DFT results

r2SCAN+rVV10 run on a-MoO₃ surface (4.1 OH nm⁻²) representing the native oxide of molybdenum, trimethoxy(propyl)silane adsorbed, 1.46 nm² cell (remark: one patch of a glass that a learned potential made) finished: shortest adsorbate–surface O–H distance (O of the adsorbate, H of the surface) = 1.52 Å, sum of the Bader net atomic charges over the adsorbed molecule = 0.09 e
r2SCAN ΔSCF run on amorphous oxide with a metal composition of In:Ga:Zn = 4:1:1, In atom (neighbours O at 2.08, 2.13, 2.13, 2.15 and 2.35 Å; nearest metal In at 3.19 Å; 2.75 Å from the defect) at an O vacancy (charge +2; the missing O was bonded to 2 In and 2 Zn; nearest metals In at 2.0 Å, Zn at 2.4 Å, In at 2.7 Å, Zn at 2.8 Å and In at 3.4 Å) (remark: not checked against measurements; a learned potential made the glass; includes a lasting rearrangement of the glass; without the cell's charged background, about 0.2 eV higher per unit of positive charge) finished: In 3d XPS binding energy shift vs. the mean over In atoms in the defect-free film = 0.54 eV
r2SCAN+rVV10//rev-vdW-DF2 run on O2 adsorbed on Rh(211) (remark: the same calculation in rev-vdW-DF2 missed its lab check; some starts fell apart, so it may be short-lived; the slab's lower magnetic state isn't used) finished: chemisorption or physisorption energy (negative if bound) = -2.15 eV, formation energy (reference species: H₂O(g), H₂(g)) = 2.82 eV
r2SCAN+rVV10 run on HfCl₄/SrO-terminated tetragonal SrTiO₃(001) (clean), coverage 0.83 per nm², intact (remark: the real surface's reconstruction is left out; a bond of the surface opens) finished: shortest Cl-Sr bond length between adsorbate and surface = 2.98 Å, shortest Hf-O bond length between adsorbate and surface = 1.85 Å, largest change in Hf-Cl bond length on adsorption = 0.153 Å
transition-state theory on PBEsol with r2SCAN+rVV10's prefactor run on single aluminum adatom at an A-type step, with its square microfacet, on Cu(111) (remark: the same calculation in r2SCAN+rVV10 missed its lab check on barriers; only a scale, as the barrier is under 3 kT) finished: terrace diffusion hop rate per path at 25 °C = 5.3e+11 s⁻¹, terrace diffusion hop rate per path at 100 °C = 7.4e+11 s⁻¹, terrace diffusion hop rate per path at 250 °C = 1.1e+12 s⁻¹, terrace diffusion hop rate per path at 400 °C = 1.3e+12 s⁻¹
ωB97M-V//ωB97X-D3(BJ) run on the gas-phase dissociation Mn(MeCp)(CO)⁺ → Mn(CO) + MeCp⁺ (remark: not checked against measurements; a ground state's spin is unsure; a ligand is only loosely held, with no true bond) finished: ΔE_diss(0 K) = 4.73 eV
r2SCAN-D4//ωB97X-D3(BJ) run on the gas-phase ion-pair formation e⁻ + Rh(hfac)(C2H4)2 → Rh(hfac)(C2H4)⁻ + C2H4⁺ + e⁻, hfac: hexafluoroacetylacetonato (remark: not checked against measurements) finished: thermochemical reaction threshold ΔE(0 K) = 10.14 eV
r²SCAN run on amorphous phase of InGaZnO₄ (270 K/ps quench), H atom (neighbours In at 1.78 Å (which has 4 O), Zn at 1.80 Å (4 O); nearest O at 2.55 and 2.70 Å) at an O vacancy holding one H (charge +1; as H on metal; the missing O was bonded to 2 In, 1 Ga and 1 Zn; nearest metals In at 2.0 Å, Zn at 2.2 Å, In at 2.8 Å, Ga at 3.3 Å and Ga at 3.5 Å) (remark: such values missed their lab check, which had only other elements; a learned potential made the glass; includes a lasting rearrangement of the glass) finished: ²H C_Q = 0.073 MHz, EFG asymmetry parameter η = 0.11
r2SCAN + T-matrix and Boltzmann transport run on zinc-blende GeSi in F-43m, Zr on Ge's site, ordered model, neutral, Zr relaxed off the site, 1e20 defects/cm³ (remark: this method missed its lab check; the real, disordered material conducts heat much less well) finished: mean phonon relaxation rate due to defect scattering at 0.5 THz = 0.041 ns⁻¹, mean phonon relaxation rate due to defect scattering at 1 THz = 0.73 ns⁻¹, mean phonon relaxation rate due to defect scattering at 1.5 THz = 4.7 ns⁻¹, mean phonon relaxation rate due to defect scattering at 2 THz = 31 ns⁻¹, mean phonon relaxation rate due to defect scattering at 3 THz = 110 ns⁻¹, mean phonon relaxation rate due to defect scattering at 4 THz = 74 ns⁻¹
r2SCAN+rVV10 run on a free-standing (001) film of 4 cation layers cut from antipolar orthorhombic (Pbca) ZrO2, indexed on a 10.1 × 5.3 × 5.1 Å cell, bare (remark: not checked against measurements; it may have no barrier to the lower form; only metastable; the k-mesh can miss a band edge) finished: IP (average of both sides) = 6.98 eV, electron affinity referenced to the mean vacuum level of the two surfaces = 3.09 eV, calculated energy gap (counting any surface states) = 3.9 eV
r2SCAN-D4//PBE0-D3(BJ) run on the gas-phase reaction AlCl2(OiPr) → AlCl2(OH) + propene (remark: not checked against measurements) finished: one-step enthalpy of the transition state relative to the reactants at 298 K = 225.7 kJ mol⁻¹
HSE run on β-gallium sesquioxide, Si-N pair (Si_Ga–N_O), in its lowest form at each charge (remark: the pair may not be bound; the supercell may bias an open shell's anisotropy; not checked against measurements) finished: biaxial strain coefficient of the formation energy ((001) plane, tensile strain positive) in charge state +1, Fermi energy at the valence-band maximum = -1 meV/%, rate of change of formation energy with axial tensile strain, stress applied along [100] only, charge +1, electron chemical potential at the valence band maximum = -6 meV/%
r2SCAN+rVV10//rev-vdW-DF2 run on Ni(111) with an adsorbed Me-amd layer, 1.32 nm² cell, Me-amd: N,N'-dimethylacetamidinate (remark: not checked against measurements; its magnetic state may differ from rev-vdW-DF2's) finished: average formation energy ΔE_form per adsorbed species at 3.0 adsorbates/nm², with gaseous CH₄, NH₃ and H₂ as references = 3.55 eV, average formation energy ΔE_form per adsorbed species at 3.8 adsorbates/nm², with gaseous CH₄, NH₃ and H₂ as references = 3.80 eV
ωB97M(2)//PBE0-D3(BJ) run on gas-phase reaction Si(nPr)(OMe)3 + NH3 → Si(NH2)(OMe)3 + C3H8 finished: reaction enthalpy change, ΔH_rxn (298 K) = -65.9 kJ mol⁻¹
r²SCAN run on a-In-Ga-O (In:Ga = 2:1) containing an O_i defect, at a site where it rests at charge 0 as a peroxide ion, with O bonded to Ga at 1.96 Å, Ga at 2.23 Å, and O bonded to Ga at 1.96 Å, In at 2.28 Å (remark: a learned potential made the glass; not checked against measurements, and a related check on crystals missed; a single hole may be bound too weakly; one site in one model) finished: (0/−) defect level below the bottom of the conduction band = 0.43 eV, (−/2−) defect level below the bottom of the conduction band = 0.68 eV, (0/−) defect level above the top of the valence band = 1.02 eV, (−/2−) defect level above the top of the valence band = 0.77 eV
HSE06 on r2SCAN geometries run on carborundum in P6₃mc, No. 186, slip by 1/3[21̄1̄0] on the (0001) plane, 4H polytype, in the shuffle set (remark: not checked against measurements) finished: unstable stacking fault energy γ_usf with in-plane relaxation also allowed = 4076 mJ/m²
ωB97X-D3(BJ) run on gaseous RhF6⁻, triplet, anion of: rhodium hexafluoride finished: Hirshfeld charge q(Rh) = 0.83 e, min. signed Hirshfeld charge on one F atom = -0.32 e, most positive fluorine Hirshfeld atomic charge = -0.27 e, net Hirshfeld spin population at the Rh site = 1.36, lowest spin population on an individual fluorine atom from Hirshfeld analysis = 0.08, highest Hirshfeld-partitioned spin population at a single F center = 0.15
scalar-relativistic ωB97M-V run on isolated neutral Sn–La atom pair, lowest electronic state found, relative to the separate atoms (remark: not checked against measurements) finished: interatomic potential at 0.8 Å = 760.8 eV, interatomic potential at 0.9 Å = 481.9 eV, interatomic potential at 1 Å = 309.0 eV, interatomic potential at 1.1 Å = 203.5 eV, interatomic potential at 1.2 Å = 137.9 eV, interatomic potential at 1.3 Å = 95.37 eV
r2SCAN+rVV10 run on 180° domain wall on the (314̄0) plane in wurtzite BN, an IDB* with a kink every 3½ cells, whose step moves those kinks, at -4% biaxial strain across the polar axis (remark: not checked against measurements; the path didn't fully converge) finished: Ea for one-step motion of the whole domain wall, per unit area = 509.2 mJ/m², depinning field for rigid motion of the whole domain wall at 0 K = 66 MV/cm
r2SCAN on r2SCAN+rVV10 geometries run on Ir(111), with a quarter layer of O in fcc hollows (2×2), F atom (bonded to Ir of the surface) of adsorbed atomic F, coverage 0.98 per nm² finished: net Bader charge of the fluorine atom in the ground state = -0.57 e, final-state Bader charge of F, including the core-hole charge = 0.01 e, Bader electrons gained by the adsorbate upon core-hole creation (overestimates the charge transfer) = 0.42
LAK on r2SCAN geometries run on Ge-doped GaAs (F-43m, 6.9×10²⁰ cm⁻³, 3.12% of As sites substituted), periodic array of neutral dopants, at the undoped r2SCAN lattice, no spin-orbit coupling (remark: not checked against measurements) finished: carrier group velocity at the Fermi surface divided by that of the pristine host band, corrected for the array's zone folding = 1.01, retained spectral weight (unfolded band, Fermi surface) = 86 %, fraction of the band's weight on germanium at the Fermi surface = 7.9 %, projected weight of the undoped band on the atom to be replaced, at the Fermi surface = 2.2 %
r2SCAN+rVV10//rev-vdW-DF2 run on the reaction SiH4* + Cl* → SiH3* + HCl* on Co/Si-terminated CoSi(100) (remark: the same calculation in rev-vdW-DF2 missed its lab check; the slab's lower magnetic state isn't used) finished: activation barrier with respect to the separately adsorbed reactants = 0.71 eV
harmonic transition-state theory on RPBE//rev-vdW-DF2 run on the reaction MoO(OH)Cl2* → MoO2Cl2* + H* on Mo/N-terminated β-Mo2N(001) finished: 200 °C forward rate constant, log10(k/s⁻¹) = 2.8, 300 °C forward rate constant, log10(k/s⁻¹) = 4.5, 400 °C forward rate constant, log10(k/s⁻¹) = 5.7, lg(k_rev/s⁻¹) at 300 °C, site-normalised, unit coverages = -1.8
r²SCAN run on amorphous oxide with a metal composition of In:Ga:Zn = 1:3:6, O atom (bonded to 2 Ga; 3.35 Å from the defect) at interstitial H (charge -1; as H on metal; nearest metals Ga at 1.6 Å, In at 2.4 Å, Zn at 2.9 Å, Ga at 2.9 Å and Ga at 3.0 Å) (remark: not checked against measurements; a learned potential made the glass; usually not the lowest form at this charge; without the cell's charged background, about 0.2 eV higher per unit of positive charge; with the core hole its sign may differ) finished: O 1s binding energy shift without final-state effects, relative to the O average in the defect-free film = -0.60 eV, initial-state ΔBE(O 1s) vs. the same atom without the defect = 0.09 eV